Calculated properties

Q: What does PBEsol give for FeNiGe (P-62m)?
A: The E_f is -0.18 eV/atom.

Task: estimate the r2SCAN result for Sc2TiMnSi2(001) (P-4m2) (7.0 Å film) (remark: doubtful).
Answer: E_vac − EF 2.87 eV

Task: estimate the r2SCAN result for Ca_Ba in Ba2Nb2O7 (C2/m) (1 in 6).
Answer: lattice constant a 7.382 Å, b-axis length 10.61 Å, lattice parameter c 5.568 Å, mean dopant-site bond length (CN = 6) 2.370 Å and relative variation of the volume per atom -5.074 %

Task: estimate the MS0 result for InGaAl4P2As4 (C2/m) (remark: doubtful: it includes the strain energy of another functional's geometry).
Answer: energy of mixing ΔE_mix (reference states: GaAl2PAs2 and InAl2PAs2, both in space group Immm) -1.094 meV atom⁻¹

Task: estimate the HSE06 result for Mn4FeNi3Ge4 (Imm2) (remark: doubtful: it includes the strain energy of another functional's geometry).
Answer: E_f -0.13 eV/atom

Task: estimate the PBEsol result for Mg6IrBi2 (P31m).
Answer: lattice constant a 8.039 Å and lattice parameter c 3.612 Å

Q: What does PBEsol+DMFT give for MnV2B4 (Imm2)?
A: The largest screened d-shell local moment in the paramagnetic phase is 1.562 μB and the instantaneous d-shell moment (maximum over sites) is 2.347 μB.

Task: estimate the HSE06+BSE result for a two-dimensional (2D) nanosheet of GeSSe (Pmm2) (1 layer).
Answer: binding energy of the lowest Q = 0 exciton 0.945 eV